Simulation summary

We ran DD-PBE0 on HSE06 geometries on the Ca_Al-H_i associate in wurtzite aluminium nitride (space group P6_3mc) (charge -1, spin 1/2, about Cs symmetry, nucleus: N with 4 Al at 1.90 to 1.94 Å, 2.29 Å from the atom with the most spin) (remark: this charge is never the stable one) and found that its isotropic hyperfine parameter A_iso of ¹⁴N is 10.3 MHz, its ¹⁴N anisotropic hyperfine constant b (A∥ = a + 2b) is 3.28 MHz, its C_Q(¹⁴N) is 0.14 MHz and its spin density integrated over the atom's Voronoi cell is 0.059 electrons.

We ran DD-PBE0 on HSE06 geometries on the Li_Ga-Si_Ga associate in wurtzite gallium mononitride (charge +1, spin 1, about C1 symmetry, nucleus: N with 3 Ga at 1.94 to 1.95 Å and 1 Li at 2.31 Å, with the most spin, mean of 2 alike) and found that its isotropic hyperfine parameter A_iso of ¹⁴N is 11.7 MHz, its ¹⁴N anisotropic hyperfine constant b (A∥ = a + 2b) is 16.7 MHz, its C_Q(¹⁴N) is 3.91 MHz and its spin density integrated over the atom's Voronoi cell is 0.717 electrons.

We ran HSE06 hybrid DFT on Be on B's site next to N on B's site in h-BN (space group P63/mmc) (at the measured lattice, charge 0, spin 1/2, about Cs symmetry, nucleus: N with 3 B at 1.43 to 1.44 Å, 2.89 Å from the atom with the most spin) and found that its isotropic hyperfine parameter A_iso of ¹⁴N is 1.16 MHz, its ¹⁴N anisotropic hyperfine constant b (A∥ = a + 2b) is 1.70 MHz, its spin density integrated over the atom's Voronoi cell is 0.031 electrons, its s-orbital spin population in the atom's PAW sphere is 0.001 electrons and its site-projected net spin of p character (PAW sphere) is 0.022 electrons.